Computed values

Q: What does revTPSS give for orthorhombic IF3 (iodine(III) fluoride) (Cmc21, #36) ([001]–[010] shear strain: +3%)?
A: The theoretical E_g^dir is 2.076 eV.